Calculated properties

## Mn2Au in I4/mmm, #139
r2SCAN results
bulk modulus B0: 112 GPa

## Ag3BiO4 in P-43n
r2SCAN results
average Ag Bader charge: 0.78 e
average Bi Bader charge: 1.85 e
average O Bader charge: -1.05 e

## Ce3AmZr4O14 in R-3m, #166
r²SCAN+U results
shortest Zr–O distance: 2.10 Å
shortest Am–O distance: 2.31 Å
shortest Ce–O distance: 2.33 Å

## Ra2CePtO6 in Fm-3m, #225
HSE06 results
calculated electronic band gap: 3.04 eV

## Hf2Pt9Ge in P4/mmm
r2SCAN results
interband ε2 at 3 eV: 25
interband ε2 at 5 eV: 11

## KNa2Ni2O4 in P2_1/c, #14
r²SCAN+U results
shortest Ni–O distance: 1.78 Å
shortest Na–O distance: 2.29 Å
shortest K–O distance: 2.65 Å

## La4GaSiN in Cmcm, #63
r2SCAN results
CIELAB lightness L*: 73
a* value: -1
b*: 2
CIELAB chroma: 2

## Fe3Te3O9(TeO3) in P2_1/c, #14
HSE06 results
maximum absolute local magnetic moment on Fe (atomic-sphere integration): 4.00 Bohr magnetons
maximum absolute local magnetic moment on O (atomic-sphere integration): 0.18 Bohr magnetons